Simulation summary

Formula & Space group & System & Method & DOS near E_F (about ±0.4 eV) [states/eV per atom] \\
\hline
CN5Ti2W4 & P3m1 & B substituting for C (BC), site fraction 1/4 & HSE06 & 0.322 \\